Computed values

Task: estimate the harmonic transition-state theory on RPBE//rev-vdW-DF2 result for RuOF$_{4}$* → RuOF$_{3}$* + F* on Ru(0001) precovered with 11.8 F/nm² (1.02 nm² cell) (remark: may be too fast, as any rise to the separated fragments isn't counted).
Answer: log10 of the reaction probability per collision from the gas (300 °C, if the layer doesn't block it) -37.3

Task: estimate the r2SCAN meta-GGA result for Cl incorporated on the C sublattice in 4H-carborundum (4H polytype, charge +2, Cs symmetry, atom: the defect's Cl, with 4 Si as neighbours).
Answer: single-atom (Einstein) wavenumber (stiffest axis, with all other atoms held) 297 cm-1, single-atom (Einstein) wavenumber (middle axis, with all other atoms held) 293 cm-1 and single-atom (Einstein) wavenumber (softest axis, with all other atoms held) 264 cm-1

Task: estimate the HSE06 hybrid DFT result for oxygen interstitial close to the amorphous HfO$_{2}$/amorphous Al$_{2}$O$_{3}$ interface (5.8 Å into the amorphous HfO2 from interface 1, bonded to 3 Hf + 1 O at charge +2, bonded to 4 Hf at charge -2) (remark: one site in one model; a metastable level; this method missed its lab check).
Answer: transition level above valence band of amorphous HfO2 (+2/+1) 1.28 eV, transition level below conduction band of amorphous HfO2 (+2/+1) 4.28 eV, transition level above valence band of amorphous Al2O3 (+2/+1) 1.45 eV and transition level below conduction band of amorphous Al2O3 (+2/+1) 3.99 eV

Task: estimate the r2SCAN with semicore states result for an O atom (bonded to 3 Ga at 1.83 to 1.86 Å) in amorphous In-Ga mixed oxide with a molar In-to-Ga ratio of 1:5 (defect-free, quenched sample 8) (remark: such values missed their lab check; a learned potential made the glass).
Answer: quadrupole coupling C_Q of ¹⁷O 5.06 MHz

Q: What does r2SCAN+rVV10 give for a cluster of 6 Mn atoms on Si(111) with each top Si atom bonded to one CH$_{3}$ (lowest form found, unreacted with the surface) (remark: this method missed its lab check; may include a change of the surface itself; rests on an intact structure that is metastable against reacting with the surface; its magnetic state differs between methods)?
A: The binding energy per atom against free atoms (positive if bound) is 1.39 eV and the energy to split into adsorbed clusters of 3 and 3 atoms is 3.42 eV.

Q: What does rev-vdW-DF2//r2SCAN+rVV10 give for the reaction O-Pd(acac)* + HCOOH → O-Pd(O2CH)* + Hacac (co-reactant's ligand exchange; following O-H* + Pd(acac)2 → O-Pd(acac)* + Hacac; the grafted Pd is bonded to one O and one OH of the surface) on α-cristobalite SiO$_{2}$(101) with a single-silanol density of 4.9 nm⁻² (1.63 nm² cell) (remark: not checked against measurements)?
A: The adsorption energy before reaction (negative if bound) is -0.82 eV, the reaction energy (from the separated reactants to the separated products, at the best site found) is 0.88 eV and the reaction energy (from the separated reactants to the adsorbed products, before desorption) is 0.45 eV.

Task: estimate the binary-encounter-Bethe (BEB) theory on G0W0 levels//ωB97X-D3(BJ) result for gaseous AlCl2(AsH3) (name: (arsine)dichloroaluminium) (remark: not checked against measurements).
Answer: total electron-impact ionization cross section at 8 eV 0.0559 Å², total electron-impact ionization cross section at 10 eV 0.456 Å², total electron-impact ionization cross section at 12 eV 1.08 Å², total electron-impact ionization cross section at 15 eV 3.38 Å², total electron-impact ionization cross section at 20 eV 7.47 Å² and total electron-impact ionization cross section at 30 eV 12.4 Å²

Task: estimate the r2SCAN meta-GGA result for an O atom (bonded to 3 In and 1 Ga; 3.32 Å from the defect) at an O vacancy (charge 0; the missing O was bonded to 3 In; nearest metals In at 1.5 Å, In at 2.3 Å, In at 2.8 Å, In at 3.8 Å and In at 3.9 Å) in amorphous In-Ga-Zn oxide (In:Ga:Zn = 4:1:1) (remark: such values missed their lab check; a learned potential made the glass; includes a lasting rearrangement of the glass).
Answer: quadrupole coupling C_Q of ¹⁷O -3.13 MHz and field-gradient asymmetry η 0.25

Q: What does ωB97M-V with measured sublimation enthalpies and rev-vdW-DF2's formation energy of the solid give for the reaction MoH2Cp2(g) + 2 SiH4(g) → MoSi2(s) + CpH(g) + 5/2 C2H2(g) + 9/2 H2(g) (remark: this method missed its lab check)?
A: The reaction enthalpy at 298 K is 2.66 eV.

Q: What does r2SCAN+rVV10//rev-vdW-DF2 give for the dissociation of adsorbed Mo((CH$_{3}$)$_{3}$CN)2Cl$_{2}$ into Mo((CH$_{3}$)$_{3}$CN)2Cl* plus Cl* on molybdenum ((110) facet) preloaded with 11.4 Si per square nanometre (1.75 nm² cell) (remark: the same calculation in rev-vdW-DF2 missed its lab check on clean surfaces' barriers; the surface itself rearranges; an adsorbed state may be short-lived)?
A: The activation barrier from the adsorbed reactant is 0.32 eV.

Task: estimate the DFT (PBEsol) result for the band of the Si-C stretch of CH3 bonded to Si (mixed with the rock of CH3 bonded to Si; 2 modes per cell) at the reacting site after the step O-H* + O-SiMe2(NMe2)* → (O)2SiMe2* + HNMe2 (earlier: SiMe2(NMe2)2 binds at O-H and loses NMe2 as HNMe2) on amorphous InGaZnO$_{4}$ with a surface OH density of 6.9 nm⁻² (1.2 nm² cell) (remark: not checked against measurements; one small patch, and a learned potential made the glass; the product may have lower forms).
Answer: infrared intensity (per cell, field normal to the surface) 2.3 km/mol

Task: estimate the r2SCAN+rVV10//rev-vdW-DF2 result for the reaction CoCp(CO)2* → CoCp(CO)* + CO* on Co/Si-terminated CoSi(100) precovered with 15.4 H per nm² (1.56 nm² cell) (remark: the same calculation in rev-vdW-DF2 missed its lab check on clean surfaces' barriers; the barrier may be too high, as the path starts above the reactants' lowest state; the slab's lower magnetic state isn't used).
Answer: activation barrier from the adsorbed reactant 0.71 eV, energy of the transition state relative to the gas-phase reactant -0.96 eV and energy of the transition state less that on the clean surface, both relative to the gas 1.21 eV

Q: What does ωB97M-V//r2SCAN+rVV10 give for the reaction ZnBr* + F* + HBr(g) → ZnBr2* + HF(g) at the added Zn atom (originally bonded to 5 F) on ZnF$_{2}$(110) carrying one additional ZnF$_{2}$ formula unit (1.65 nm² cell) (remark: not checked against measurements)?
A: The reaction energy of the ligand's uptake is -0.46 eV.

Task: estimate the harmonic transition-state theory on r2SCAN+rVV10//rev-vdW-DF2 result for the reaction of Pt(acac)2* with H* to form Pt(acac)* and Hacac* on the Pt(111) surface (Hacac: acetylacetone (enol), acac: acetylacetonate) (remark: the same calculation in rev-vdW-DF2 missed its lab check on barriers; the saddle is only one stage's, and another may be higher; DFT didn't follow the whole path).
Answer: log10 of the forward rate constant in s⁻¹ (200 °C, per site at unit coverages) -2.9, log10 of the forward rate constant in s⁻¹ (300 °C, per site at unit coverages) -0.3, log10 of the forward rate constant in s⁻¹ (400 °C, per site at unit coverages) 1.6 and log10 of the backward rate constant in s⁻¹ (300 °C, per site at unit coverages) 2.5

Q: What does r2SCAN meta-GGA give for Ta on Mo's site in Mo3Al [Pm-3n]?
A: The Bader charge of Ta is 0.36 e, the magnetic moment of Ta is 0 μB, the relaxation volume is 2.6 Å³, the shortest Ta-Mo distance is 2.51 Å and the shortest Ta-Al distance is 2.78 Å.

Task: estimate the RPBE on r2SCAN geometries result for Sb_i in amorphous W$_{2}$C (relaxed from the largest voids, mean over sites) (remark: the same calculation in r2SCAN missed its lab check; a learned potential made the glass; other atoms move most in some hops; an estimate, as the glass settled further at some sites; single hops understate the barrier to diffusion).
Answer: solution energy at the easiest hop's saddle (against bulk Sb) 4.89 eV